Computed values

Crystal & Space group & Case & Theory & Remark & Result & experimental value \\
\hline
Ta3SiC4 & P-43m & - & SCAN & - & density of states N(E) averaged over approximately E$_{F}$ ± 0.2 eV 0.492 states/eV per atom & - \\
Sr$_{2}$CaZr$_{2}$O$_{7}$ & I4mm & - & rigid-ion Morse (force field) & - & lowest zone-center optical phonon frequency (negative if imaginary) -96.51 cm^-1 & - \\
P$_{2}$WO$_{6}$ & Cmce & - & DFT-LDA & - & density 4.708 g/cm³; ⟨d$_{NN}$⟩ 1.717 Å; lattice parameter a 5.201 Å; lattice parameter b 18.36 Å; c-axis length 5.050 Å; mean distance between the phosphorus site and the 5 closest atoms 2.129 Å & - \\
PbMgBr$_{2}$I$_{2}$ & Pmm2 & - & HSE06@PBE & - & theoretical band gap E$_{g}$ 2.86 eV & - \\
K2CuSbCl6 & Fm-3m & - & DFT (PBEsol) & without LO-TO splitting & highest phonon wavenumber at q = 0 (without LO–TO splitting) 286 cm^-1 & - \\
cesium iodide & Fm$\bar{3}$m & under biaxial strain of -1.5% in the (001) plane & DFT (PBE) & - & lowest zone-center optical phonon frequency (negative if imaginary) 50.87 cm^-1 & - \\
Zn$_{2}$Ga$_{3}$AlO$_{8}$ & R$\bar{3}$m & under biaxial strain of -1.5% in the (0001) plane & DFT (PBEsol) & - & theoretical minimum direct energy gap 3.018 eV & - \\
CoAgSn$_{8}$ & C222 & - & SevenNet-l3i5 (machine-learned potential) & - & polycrystalline shear modulus in the Voigt-Reuss-Hill approximation 7.23 GPa; Hill-averaged Young's modulus 20.64 GPa; ν$_{H}$ 0.427; polycrystalline longitudinal elastic wave velocity v$_{l}$ 2.752 km/s; transverse wave speed c$_{T}$ in a polycrystalline solid 0.985 km/s; elastic-constant Debye temperature T$_{D}$ 114.1 K & - \\
TiSn$_{2}$S$_{3}$Se$_{3}$ & P3m1 & under biaxial strain of -0.75% in the (0001) plane & PBE+D3(BJ) & doubtful: the gap is so narrow that the bands may be crossed or inverted & theoretical band gap E$_{g}$ 0.13 eV & - \\
AlB$_{5}$As$_{6}$ & Amm2 & - & GFN1-xTB (tight binding) & - & volume 17.4 Å³ per atom & - \\
ordered Hf$_{0.5}$Zr$_{0.5}$Se$_{2}$ & - & 2D form, in-plane ε$_{xx}$ = ε$_{yy}$ = +3% & rSCAN & - & CBM depth below vacuum 5.07 eV & - \\
Sr2HfTiO6 & Amm2 & +3% shear strain between [001] and [100] & DFT (PBE) & - & ⟨d$_{NN}$⟩ 2.086 Å; minimum first-shell coordination distance d$_{min}$ of Hf 2.026 Å; d$_{max}$ from Hf to its first coordination shell 2.102 Å & - \\
ordered In$_{0.125}$Ga$_{0.875}$P & P3m1 & - & DFT-LDA & - & theoretical band gap E$_{g}$ 0.84 eV & - \\
Mg$_{3}$SeTe$_{2}$ & P3m1 & - & HSE06 hybrid DFT & - & theoretical band gap E$_{g}$ 2.87 eV & - \\
InGa$_{3}$Te$_{2}$Se$_{2}$ & P3m1 & ε_[0001] = -1%, uniaxial & PBE+D3(BJ) & - & lowest zone-center optical phonon frequency (negative if imaginary) 21.79 cm^-1 & - \\
WVSi$_{2}$ & Pmm2 & - & DFT (PBE) & - & lattice parameter a 3.041 Å; lattice parameter b 3.741 Å; c-axis length 4.968 Å; density 8.547 g/cm³; ⟨d$_{NN}$⟩ 2.513 Å; minimum first-shell coordination distance d$_{min}$ of V 2.491 Å & - \\
BaSrRu$_{2}$O$_{6}$ & P4/mmm & - & DFT-LDA & - & density of states N(E) averaged over approximately E$_{F}$ ± 0.2 eV 0.691 states/eV per atom; spin polarization ratio near the Fermi energy 9.74 % & - \\
KLiMn3O6 & C2 & - & SevenNet-0 (machine-learned potential) & - & volume 12.6 Å³ per atom & - \\
YSc$_{2}$In$_{2}$N$_{5}$ & Cm & under biaxial strain of -3% in the (001) plane & DFT (PBE) & - & d$_{max}$ from N to its first coordination shell 2.599 Å; (001) out-of-plane strain 2.685 % & - \\
Ga3Al3P5As & Pmm2 & - & PET-MAD-S 1.6 (machine-learned potential) & - & volume 20.8 Å³ per atom & - \\
BaScIr6Si4 & P6/mmm & - & r2SCAN meta-GGA & doubtful & density of states N(E) averaged over approximately E$_{F}$ ± 0.4 eV 0.315 states/eV per atom & - \\
15R-silicon carbide & R3m & under biaxial strain of -0.75% in the (0001) plane & DFT (PBEsol) & - & harmonic mean of the directional hole effective masses 0.714 m₀ & unstrained SiC (4H, P63mc): hole mass 1 m_e (density-of-states) \\
trigonal tellurium & - & at 2 GPa & PBE+D3(BJ) & - & volume change -4.851 % & - \\
GeC & R-3m & at 3 GPa & DFT-LDA & - & average electron effective mass 0.23 m₀ & - \\